DFT results

Compound & Space group & Case & Theory & Electron effective mass [m_0] \\
\hline
Sc$_{2}$O$_{3}$ & C2/m & +3.6% [001]/[010] shear strain & PBEsol & 2.48 \\